[HSE06@PBE] CaCd2ZnO4 in Pm: calculated smallest direct gap = 2.011 eV